Calculated properties

## perovskite SrTiO3 with 2 Na for Sr and 2 Nb for Ti in 8 formula units, one quasi-random cell, stress-free, space group P1
r2SCAN+rVV10 results
remark: not checked against measurements; functionals give different space groups
mean bond length of Na: 2.707 Å
shortest bond of Na: 2.450 Å
effective coordination number of Na: 10.2
largest displacement of Na from its ideal site: 0.17 Å
mean bond length of Sr: 2.701 Å
shortest bond of Sr: 2.549 Å